Calculated properties

rhombohedral ordered Mg0.2Cd0.2Hg0.6S in R3m, (10-10) plane strained biaxially by -4.5% by BEEF-vdW → V/N 25.4 Å³/atom
monoclinic AlBiCaO4 in C2/m by GGA-PBEsol → V/N 15.5 Å³/atom